formula & system & functional & remark & result \\
\hline
dimer-reconstructed Si(100)-(2×1) surface with each dimer atom capped by one H & etch step (*Si)2(*SiH)SiF + HCl(g) → (*Si)2SiClF + *SiH2 (HCl breaking the Si-Si dimer bond), surface area of 1.18 nm² per cell & RPBE//r2SCAN+rVV10 & r2SCAN+rVV10 missed its lab check on barriers & activation barrier relative to the adsorbed state 1.52 eV; ΔE$_{TS}$ (relative to the separated reactants) 1.55 eV; reverse activation energy 2.00 eV; maximum energy climb along the reaction path, from any state to a later one 1.55 eV \\
α-cristobalite SiO$_2$(101) with 4.9 single Si-OH groups per nm² & reaction O-WF5* + H2O + H2O → O-WF4(OH)* + HF + H2O (co-reactant's ligand exchange; following O-H* + WF6 → O-WF5* + HF; the grafted W is bonded to one O of the surface), A = 1.63 nm² per surface cell & ωB97M-V//r2SCAN+rVV10 & r2SCAN+rVV10 missed its lab check on barriers & activation barrier relative to the adsorbed state 0.88 eV; energy of the transition state above the separated reactants -0.41 eV; backward barrier from the adsorbed products 0.78 eV; energetic span δE, max(E$_j$ − E$_i$) with state j after state i, desorption included 1.36 eV \\